Calculated properties

## gaseous MoH2F3⁻, triplet, anion of: trifluorodihydridomolybdenum
ωB97X-D3(BJ) results
lowest Hirshfeld spin population on one H atom: 0.02
highest Hirshfeld spin population on one H atom: 0.03
lowest Hirshfeld spin population on one F atom: 0.05
highest Hirshfeld spin population on one F atom: 0.07